First-principles data

Calculations on substitutional B at the Si site 0.3 Å below the Ni/Si-terminated NiSi(111) surface (c > a > b cell setting) with BEEF-vdW on rescaled rev-vdW-DF2 geometries (remark: the same calculation in rev-vdW-DF2 missed its lab check on pure metals) yield a substitutional incorporation energy (B source: gaseous BH3 minus 3/2 H2, Si sink: crystalline Si) of 0.42 eV and a segregation energy E_seg with respect to the same type of site at a depth of 4.9 Å (negative if this site is favoured) of -0.04 eV.
With LAK on r2SCAN geometries, we obtain for an In atom (bonded to 6 O; 2.84 Å from the defect) at interstitial H (charge -1; as a hydroxyl; nearest metals In at 2.6 Å, Ga at 2.7 Å, In at 2.7 Å, In at 2.7 Å and In at 2.8 Å) in amorphous multicomponent oxide with In, Ga and Zn cations in a mole ratio of 10:1:1 (remark: such values missed their lab check, which had only other elements; a learned potential made the glass; it may ionize in a larger cell; metals trap two of the electrons, and in HSE06 such forms are almost never as stable as charge +1) a ¹¹⁵In quadrupolar coupling constant C_Q of 226 MHz.
With r2SCAN on r2SCAN+rVV10 geometries, we obtain for a free-standing (010) slab of antipolar orthorhombic (Pbca) ZrO2 with 2 cation layers (indices based on a 10.1 × 5.3 × 5.1 Å unit cell, bare surfaces) (remark: not checked against measurements) an energy of the uncleaved crystal above the bulk monoclinic phase (space group P21/c) of 39.8 meV per cation.
Calculations on gaseous In(nacnac) (nacnac: N,N'-dimethyl-2,4-pentanediiminato) with PBE0-D3(BJ) yield a dipole moment of the molecule, μ of 2.07 D, a HOMO energy level of -5.49 eV, a calculated HOMO-LUMO energy gap of 4.69 eV, a zero-point energy (ZPE) of 507.1 kJ/mol, a standard molar entropy at 298 K of 450 J/(mol K) and a wavenumber of the strongest IR-active mode in the harmonic approximation of 1621 cm⁻¹.
Calculations on an inhibitor layer of isopropanol (bound by iPrOH → C3H7O* + H*, opening a bond of the surface) on a-SiO2 with an OH site density of 4.1 sites/nm² (1.45 nm² surface unit cell) with ωB97M-V//r2SCAN+rVV10 (remark: r2SCAN+rVV10 missed its lab check on layers' densities and losses; one more molecule would fit; one patch of a glass that a learned potential made; sensitive to the site; the slab has a lower form; this layer may not form) yield a differential adsorption reaction energy per molecule, 0.7 → 1.4 molecules/nm² (negative = exothermic) of -1.18 eV and a differential adsorption reaction energy per molecule, 1.4 → 2.1 molecules/nm² (negative = exothermic) of -0.47 eV.
Calculations on the gas-phase electron-impact dissociative ionization Pd(OAc) + e⁻ → Pd⁺ + OAc + 2e⁻ with r2SCAN-D4//ωB97X-D3(BJ) (remark: not checked against measurements) yield a reaction threshold energy from thermochemistry at 0 K of 11.33 eV.
With r²SCAN, we obtain for H interstitial in 3:1:1 (In:Ga:Zn) amorphous In-Ga-Zn oxide (q = +1, H attached to an O that binds Zn at 2.02 Å, In at 2.19 Å and In at 2.35 Å, with the second-nearest O 1.84 Å from H) (remark: a learned potential made the glass; this method's wavenumbers just missed their lab check) a harmonic wavenumber of the O–H stretching mode of 3271 cm⁻¹, a d_O-H of 0.990 Å and a net atomic charge of H from Bader analysis of 0.61 e.
With ωB97M-V//ωB97X-D3(BJ), we obtain for gaseous HfF4(NMe3) (name: tetrafluoro(trimethylamine)hafnium) (remark: not checked against measurements; the ion is at best metastable) a vertical photodetachment energy of the anion of 1.35 eV.
Calculations on the reaction Hf-O + H2O → Hf-OH + H-O of one molecule with one Hf-O bond in amorphous-phase HfO2 (one scissile bond of 2.08 Å selected for a low-lying transition state, with 6 O around the target Hf and 3 Hf around the leaving O, whose other bonds are at 106° and 147° to it) with transition-state theory on r2SCAN+rVV10 (remark: not checked against measurements; a learned potential made the glass; other bonds change too; the search is unsure in glasses with a metal; the attacked bond doesn't fully break; no tunnelling or back reaction) yield a log10 of the rate constant in s⁻¹ from the pre-reaction complex at 400 °C of 9.0, a lg r at 400 °C (reaction frequency r per bond in s⁻¹, gas uptake equilibrated at 1 bar) of 9.0, a log10 of the rate constant in s⁻¹ from the pre-reaction complex at 900 °C of 10.6 and a lg r at 900 °C (reaction frequency r per bond in s⁻¹, gas uptake equilibrated at 1 bar) of 7.5.
Calculations on the reaction Co(acac)3* + H* → Co(acac)2* + Hacac* on Al/Co-terminated CoAl(110) (Hacac: acetylacetone (enol), acac: acetylacetonate) with r2SCAN+rVV10//rev-vdW-DF2 (remark: the same calculation in rev-vdW-DF2 missed its lab check; the energy of spin polarization is rev-vdW-DF2's; may be too high, as its change with spin is borrowed; a lower minimum lies just before the saddle; DFT didn't follow the whole path; the slab's lower magnetic state isn't used) yield an energy barrier measured from the isolated adsorbed reactants of 1.94 eV.
With r2SCAN-D4/SMD//B3LYP-D4, we obtain for the aqueous cleavage of the Si-Si bond of Si(SiH3)2(OH)-SiH3 (a cluster model of silicon) by water (helped by NH3) (3 further explicit waters, etchant at 1 mol/L, associative path) (remark: this method missed its lab check; the change with temperature is unreliable; rough, as its top isn't a saddle) a common logarithm of the transition-state theory (TST) rate per bond per second in 1 molar etchant at 80 °C of -0.6.
Calculations on hydrogen in an interstitial position next to zinc incorporated on the tin sublattice in cassiterite (SnO2) (defect charge of -1) with r²SCAN (remark: such values missed their lab check) yield an initial-state O 1s core-level binding energy shift relative to the pristine crystal for an atom 1.4 Å from the defect center of 0.66 eV, an initial-state O 1s core-level binding energy shift relative to the pristine crystal for an atom 1.7 Å from the defect center of -0.84 eV, an initial-state O 1s core-level binding energy shift relative to the pristine crystal for an atom 2.2 Å from the defect center of -0.88 eV, an initial-state O 1s core-level binding energy shift relative to the pristine crystal for an atom 2.4 Å from the defect center of -1.19 eV, an initial-state O 1s core-level binding energy shift relative to the pristine crystal for an atom 2.7 Å from the defect center of -0.95 eV and an oxygen 1s initial-state core-level shift (CLS) in binding energy with respect to the pristine crystal, for the one atom with the lower value among 2 inequivalent types 3.0 Å from the center of the defect of -1.07 eV.
Calculations on CH3F on the bare p(2×2)-reconstructed Ge(100) surface with buckled dimers (associative (non-dissociative) adsorption at 0.78 nm⁻²) with ωB97M-V//r2SCAN+rVV10 (remark: the same calculation in r2SCAN+rVV10 missed its lab check) yield an E_ads (negative for stable adsorption) of -0.51 eV.
With BEEF-vdW on rescaled rev-vdW-DF2 geometries, we obtain for Ga in place of one Ru atom 0.8 Å below the stepped Ru(10-15) surface (remark: the same calculation in rev-vdW-DF2 missed its lab check on pure metals) a substitutional incorporation energy (Ga source: gaseous GaH3 minus 3/2 H2, Ru sink: crystalline Ru) of -2.68 eV and a segregation energy E_seg with respect to the same type of site at a depth of 3.9 Å (negative if this site is favoured) of -1.18 eV.
Calculations on the reaction Rh(C2H4)2(acac)* → Rh(C2H4)(acac)* + C2H4* on Rh(211) (acac: acetylacetonate) with harmonic transition-state theory on rev-vdW-DF2 (remark: this method missed its lab check on barriers; DFT didn't follow the whole path) yield a log10 k_fwd (s⁻¹) at 200 °C of 10.5, a log10 k_fwd (s⁻¹) at 300 °C of 11.1, a log10 k_fwd (s⁻¹) at 400 °C of 11.5, a log10 of the reverse rate constant in s⁻¹ at 300 °C, per site at unit coverages of -3.5 and a log₁₀ of the surface reaction probability per collision from the gas phase at 300 °C of 0.0.
Calculations on the etch step *WOCl + *Cl → WOCl2(g) (the W is an adatom, and takes Cl from the terrace) on W(110) + 5.3 Cl nm⁻² (terrace) (surface unit cell of 1.13 nm²) with r2SCAN+rVV10 yield a zero-point energy correction to the barrier height of -0.02 eV.
Calculations on the gas-phase dissociative electron attachment e⁻ + SiMe2(NHMe) → SiMe2⁻ + NHMe with B2GP-PLYP-D3(BJ)//ωB97X-D3(BJ) (remark: not checked against measurements) yield a reaction threshold energy from thermochemistry at 0 K of 2.79 eV.
With rev-vdW-DF2//r2SCAN+rVV10, we obtain for the reaction O-H* + HfCl4 → O-HfCl3* + HCl at a full inhibitor layer of acetic acid (bound by AcOH + OH* → C2H3O2* + H2O; 3.4 per nm²), less one molecule per cell, on amorphous WO3, OH coverage 4.1 nm⁻² (native WOx model) (1.46 nm² surface unit cell) (remark: not checked against measurements; one patch of a glass that a learned potential made; other bonds change too) a reaction energy from the separated reactants to the separated products of -0.15 eV.
Calculations on the gas-phase reaction AlCl(NMe2)2 → AlCl(NMe2) + NMe2 with ωB97M(2)//PBE0-D3(BJ) (remark: not checked against measurements) yield a bond dissociation enthalpy at 298 K of 383.9 kJ/mol.
With rev-vdW-DF2, we obtain for coplanar O_S–V_S defect pair in 2D 2H-MoS2 (free-standing monolayer) (remark: not checked against measurements) an E_f(q=0), references O2 gas and α-S of 1.44 eV.
Calculations on a free-standing 1.97 nm diameter [110] nanowire of NiSi2 in Fm-3m (89 atoms per repeat, as Ni30Si59) with RPBE on rescaled r2SCAN geometries yield a g(E_F), electronic density of states per atom at the Fermi level of 0.288 states/(eV atom).
Calculations on the vapor-phase ligand metathesis of Al(CH3)2Cl with SiH2Cl2 giving Al(CH3)Cl2 and SiH2ClCH3 with CCSD(T)//ωB97X-D3(BJ) (remark: not checked against measurements) yield a H(TS) − H(separated reactants) at 298 K on the singlet (S = 0) surface of 80.5 kJ/mol.
With rev-vdW-DF2//r2SCAN+rVV10, we obtain for tetrakis(dimethylamido)hafnium adsorbed on a full inhibitor layer of butanethiol (bound by BuSH + OH* → C4H9S* + H2O; 5.7 per nm²) on Co native oxide surface model: wurtzite CoO(0001), 5.7 OH/nm², all bridging (1.40 nm² surface unit cell) (remark: not checked against measurements; this method nearly closes the oxide's gap) an adsorption energy of the intact molecule, negative when bound of -0.50 eV.
With scalar-relativistic r2SCAN, we obtain for an isolated neutral Be–Al atom pair (in the lowest electronic state located) a HOMO energy at 0.25 Å of -7.00 eV, a HOMO energy at 0.3 Å of -6.85 eV, a HOMO energy at 0.35 Å of -6.28 eV, a HOMO energy at 0.4 Å of -6.26 eV, a HOMO energy at 0.45 Å of -6.11 eV and a HOMO energy at 0.5 Å of -5.88 eV.
With r2SCAN on r2SCAN+rVV10 geometries, we obtain for an F atom (bonded to Mo, and to Ga of the surface) of intact adsorbed MoF6 on clean amorphous InGaZnO4 surface (surface concentration Γ = 0.86 nm⁻²) (remark: one small patch, and a learned potential made the glass; partly dissociated, with a bond stretched by over 18%; a bond of the surface opens) a ground-state partial charge on F from Bader analysis of -0.71 e, a Bader charge of F with the core hole (hole charge included) of 0.00 e and an increase in the adsorbate's Bader electron population with the core hole (an overestimate of the charge transfer) of 0.21.
Calculations on a Ga atom (neighbours O at 1.85, 1.86, 1.86 and 2.00 Å; nearest metal In at 3.15 Å; 2.04 Å from the defect) at an O vacancy (charge +1; the missing O was bonded to 3 Ga; nearest metals Ga at 1.8 Å, Ga at 2.0 Å, Ga at 2.2 Å, Zn at 2.9 Å and Ga at 2.9 Å) in amorphous multicomponent oxide with In, Ga and Zn cations in a mole ratio of 1:4:1 with HSE06 on r2SCAN geometries (remark: not checked against measurements; a learned potential made the glass; it may ionize in a larger cell; this method's Ga and In couplings were 30 to 70% too small in two measured radicals; the isotropic part lacks core polarization; this form is never the stable one in HSE06) yield a Fermi contact term of the ⁶⁹Ga nucleus of 153 MHz, a principal ⁶⁹Ga hyperfine coupling constant of smallest magnitude of 149 MHz, a ⁶⁹Ga hyperfine principal value (intermediate in magnitude) of 149 MHz and a largest-magnitude principal value of the ⁶⁹Ga hyperfine tensor of 160 MHz.
Calculations on gas-phase MoF4Cl fragmenting into MoF4 and atomic chlorine with PBE0-D3(BJ)//ωB97X-D3(BJ) (remark: not checked against measurements) yield a ΔE_diss(0 K) of 2.65 eV.
Calculations on O bound to the Al vacancy in Ni3Al intermetallic in #221 with r2SCAN+rVV10 on rescaled r2SCAN geometries (remark: not checked against measurements; run without spin, though r2SCAN would give the crystal moments) yield a log10 of the vacancy concentration per host atom required to trap 50% of the O at 100 °C of -16.2, a log10 of the vacancy concentration per host atom required to trap 50% of the O at 400 °C of -9.4 and a log10 of the vacancy concentration per host atom required to trap 50% of the O at 800 °C of -6.2.
Calculations on an ordered alloy formed by replacing 1 out of every 16 C atoms with N in C in #227 (cell formula C15N, SG R3m, charge 0, shear plane (111), shear direction [11-2], other σ_ij = 0) with r²SCAN (remark: the cell distorts with no load, and only one orientation of that was followed) yield a strain perpendicular to the slip plane at a shear strain of 9.6% of 0.3 %.
Calculations on gaseous AlH2(NHtBu)⁺ (doublet, cation of: (tert-butylamido)dihydridoaluminium) with ωB97X-D3(BJ) yield a center-to-ligand Al-H separation of 1.562 Å, an Al–N distance of 1.927 Å, a H–Al–H valence angle of 138 ° and an angle between the Al–H and Al–N bonds of 111 °.
Calculations on an isolated neutral Ne–Cs atom pair (most stable electronic state found within the spin-unrestricted approach) with scalar-relativistic r2SCAN yield a number of spin-up minus spin-down electrons with the atoms 2.2 Å apart of 1, a number of spin-up minus spin-down electrons with the atoms 2.4 Å apart of 1, a number of spin-up minus spin-down electrons with the atoms 2.6 Å apart of 1, a number of spin-up minus spin-down electrons with the atoms 2.8 Å apart of 1, a number of spin-up minus spin-down electrons with the atoms 3 Å apart of 1 and a number of spin-up minus spin-down electrons with the atoms 3.25 Å apart of 1.
With r2SCAN+rVV10, we obtain for one V atom on a free-standing trigonal-prismatic (1H) WS2 monolayer missing one S atom from its upper face (landing site when arriving from above) (remark: this method missed its lab check) an out-of-plane position relative to the sheet center plane of 1.92 Å.